{"formula": "W2Ru2Cu3Ni", "sg": "Cm", "xc": "PBEsol", "N(E) within ~0.4 eV of EF [states/eV per atom]": 0.748, "GH [GPa]": 75.34, "E_VRH [GPa]": 206.0, "highest Γ-point phonon frequency of the simulation cell [cm-1]": 249.3, "energy relative to the Fmmm ordering [meV per atom]": -3.041, "VRH Poisson's ratio": 0.367}
{"formula": "Ni5In2", "sg": "Cccm", "case": "-3% (001) biaxial strain", "xc": "PBEsol", "N(E) within ~0.4 eV of EF [states/eV per atom]": 0.916, "strain energy [meV per atom]": 19.68, "mean biaxial stress (tension positive) [GPa]": -8.012}
{"formula": "pyrite IrO2", "case": "-1.5% (001) biaxial strain", "xc": "r2SCAN", "N(E) within ~0.4 eV of EF [states/eV per atom]": 0.614, "strain energy [meV per atom]": 7.258, "mean biaxial stress (tension positive) [GPa]": -7.723}
{"formula": "CoAg2Al2", "sg": "R3m", "case": "ferromagnetic order", "xc": "r²SCAN-L", "N(E) within ~0.4 eV of EF [states/eV per atom]": 0.483, "near-EF spin polarization [%]": -30.16, "maximum local spin moment [μB]": 1.387}
{"formula": "Sr2NiTaO6", "sg": "Fm-3m", "case": "spin-paired calculation", "xc": "r²SCAN+rVV10", "N(E) within ~0.4 eV of EF [states/eV per atom]": 0.297}
{"formula": "In2Au4BiSb", "sg": "Amm2", "case": "-0.8% uniaxial strain along [010]", "xc": "r2SCAN", "N(E) within ~0.4 eV of EF [states/eV per atom]": 0.369, "applied uniaxial stress (σ > 0 for tension) [GPa]": -0.346}
{"formula": "LaPdAl", "sg": "Pnma", "xc": "r2SCAN", "N(E) within ~0.4 eV of EF [states/eV per atom]": 0.437}
{"formula": "UAu2", "sg": "Cmmm", "case": "+1% biaxial strain in the (001) plane", "xc": "HSE06", "N(E) within ~0.4 eV of EF [states/eV per atom]": 0.592, "strain energy [meV per atom]": 3.490, "mean biaxial stress (tension positive) [GPa]": 2.681}
{"formula": "IrC4N2H4Br2", "sg": "Cmmm", "xc": "PBEsol+SOC", "remark": "doubtful: a missing or small moment may come from starting with too little spin, or none", "N(E) within ~0.4 eV of EF [states/eV per atom]": 0.235}
{"formula": "Ti6NbAl5", "sg": "Cmmm", "case": "+0.8% (010) biaxial strain", "xc": "r²SCAN+SOC", "N(E) within ~0.4 eV of EF [states/eV per atom]": 0.790}
{"formula": "SiTe2", "sg": "Pa-3", "case": "under uniaxial strain of -0.8% in the [111] direction", "xc": "HISS", "N(E) within ~0.4 eV of EF [states/eV per atom]": 0.432}
{"formula": "InGa6N3As4", "sg": "R3m", "xc": "r2SCAN", "N(E) within ~0.4 eV of EF [states/eV per atom]": 0.066}